Computed values

| Crystal | Space group | Case | Method | Remark | Result |
|---|---|---|---|---|---|
| Ag2BiIn4SbSe4 | C222, #21 | keeping the Ag2In4BiSbTe4 lattice | PBE0 | - | calculated smallest direct gap 0.372 eV |
| Al3PAs2 | P-3m1 | - | PBEsol | - | density of states within about 0.2 eV of the Fermi level 0.361 states/eV per atom; shear modulus (Hill average) 39.12 GPa; Young's modulus (Hill average) 103.2 GPa; elastic constant C11 146.8 GPa; elastic constant C12 61.47 GPa; elastic constant C13 77.58 GPa |
| Al2Cl2SSe | Pm, #6 | -1.2% strain applied along the [010] axis | HSE06+D3 | - | calculated smallest direct gap 4.742 eV; median energy of the optical transitions 8.890 eV; energy relative to the unstrained cell 0.861 meV/atom; uniaxial stress, positive in tension -0.913 GPa |
| Ac2FeNaSe6 | Fm-3m, #225 | - | LDA | - | density of states within about 0.2 eV of the Fermi level 0.868 states/eV per atom; spin polarisation near the Fermi level -43.24 %; largest spin moment on one atom 1.825 μB |
| Fe3RuZn4 | P4/mmm, #123 | - | PET-OMat-S (machine-learned potential) | doubtful: the cell is unstable against strain in DFT | elastic constant C11 111.6 GPa; elastic constant C12 155.9 GPa; elastic constant C13 106.5 GPa; elastic constant C33 224.7 GPa; elastic constant C44 78.63 GPa |
| Au2SeTa | R-3m, #166 | - | r2SCAN | - | volume 20.5 Å³/atom |
| Ac2AlCrO6 | P4/mmm, #123 | - | PBEsol | not the ground state; without LO-TO splitting | top optical phonon 714 cm-1 |
| Ba2O6SrU | R-3, #148 | - | PBEsol | without LO-TO splitting | top optical phonon 713 cm-1 |